Within HSE06 hybrid DFT, Al<sub>3</sub>B<sub>3</sub>N<sub>3</sub>SbP<sub>2</sub> (P31m, #157) ((0001) in-plane biaxial strain of +1.5%) is found to have a lattice constant a of 5.667 Å, a lattice constant c of 5.423 Å, a density of 3.733 g/cm³, a mean distance to the nearest neighbour of 1.805 Å, a shortest distance from B to its first shell of neighbours of 1.597 Å and a longest distance from B to its first shell of neighbours of 1.597 Å.